First-principles data

monoclinic LiTi3O6 (Cm) by r2SCAN → shear modulus 71 GPa, Young's modulus E 189 GPa
PrSi2 (I41/amd) by r2SCAN → shear modulus 34 GPa, Young's modulus E 90 GPa
tetragonal LaIrSi3 (I4mm) by r2SCAN → shear modulus 72 GPa, Young's modulus E 183 GPa
tetragonal La4Mg (I4/mmm) by r2SCAN → shear modulus 19 GPa, Young's modulus E 46 GPa
tetragonal TaPd7 (I4/mmm) by r2SCAN → shear modulus 78 GPa, Young's modulus E 208 GPa
BaAg2SiS4 (I222) by r2SCAN → shear modulus 18 GPa, Young's modulus E 49 GPa
monoclinic ZnNi4O5 (C2/m) by r²SCAN+U → shear modulus 100 GPa, Young's modulus E 258 GPa
tetragonal MgPd5S (P4/mmm) by r2SCAN → shear modulus 50 GPa, Young's modulus E 134 GPa
Mg3RuO6 (R-3) by r2SCAN → shear modulus 63 GPa, Young's modulus E 165 GPa
monoclinic IrV3O9 (C2/c) by r2SCAN → shear modulus 28 GPa, Young's modulus E 70 GPa
tetragonal Cu2InBSe4 (I-4) by r2SCAN → shear modulus 32 GPa, Young's modulus E 85 GPa
tetragonal Nb3Si2 (P4/mbm) by r2SCAN → shear modulus 121 GPa, Young's modulus E 303 GPa
orthorhombic LiV2N3 (Cmcm) by PBEsol → shear modulus 67 GPa, Young's modulus E 177 GPa
orthorhombic heptachromium tricarbide by PBEsol → shear modulus 123 GPa, Young's modulus E 328 GPa [observed: Cr7C3 (phase not stated): Young's modulus = 372 GPa]
tetragonal SrPt2O4 (I41/a) by r2SCAN → shear modulus 34 GPa, Young's modulus E 94 GPa
monoclinic Sn2Ge2O7 (C2) by r2SCAN → shear modulus 55 GPa, Young's modulus E 138 GPa
orthorhombic Ba3Ca4Sn4 (Immm) by r²SCAN+rVV10 → shear modulus 22 GPa, Young's modulus E 53 GPa
orthorhombic Ca2In2O5 (Pnma) by r2SCAN → shear modulus 46 GPa, Young's modulus E 122 GPa
Nd3Cu2Ga3 (Cmcm) by r2SCAN → shear modulus 33 GPa, Young's modulus E 85 GPa
triclinic Ga7Sn8RuF40 (P-1) by r2SCAN → shear modulus 20 GPa, Young's modulus E 48 GPa
monoclinic BaMn2Si2O7 (C2/c) by r²SCAN+U → shear modulus 33 GPa, Young's modulus E 85 GPa
tetragonal TiMo7 (P4/mmm) by r2SCAN → shear modulus 109 GPa, Young's modulus E 285 GPa
orthorhombic Pb2TeCl2 (Pnma) by r²SCAN+rVV10 → shear modulus 11 GPa, Young's modulus E 27 GPa
rhombohedral BiScS3 (R3c) by r2SCAN → shear modulus 26 GPa, Young's modulus E 69 GPa
hexagonal Zn2Mo3O8 (P63mc) by r2SCAN → shear modulus 75 GPa, Young's modulus E 198 GPa
trigonal thallium(I) sulfide (P31m) by r²SCAN+rVV10 → shear modulus 11 GPa, Young's modulus E 28 GPa
tetragonal Cd3ZnTe4 (I-42m) by r2SCAN → shear modulus 16 GPa, Young's modulus E 43 GPa
orthorhombic LaRhZn (Pnma) by r2SCAN → shear modulus 27 GPa, Young's modulus E 74 GPa
triclinic Ag2CdSiTe3Se (P1) by r2SCAN → shear modulus 14 GPa, Young's modulus E 38 GPa
Sr2NiRh (R3m) by r2SCAN → shear modulus 11 GPa, Young's modulus E 28 GPa
InB3O6 (P63mc) by r2SCAN → shear modulus 69 GPa, Young's modulus E 177 GPa
Mn2CrSbO6 (R3) by r²SCAN+U → shear modulus 60 GPa, Young's modulus E 160 GPa